Compound; Symmetry; System; Functional; Surface energy [J/m²]
B2 CoAl (110) surface; -; 5.9 Å film; MEAM (force field); 1.8
CuInTe2 (110) surface; I-42d, No. 122; 6.5 Å film; DFT (LDA); 0.4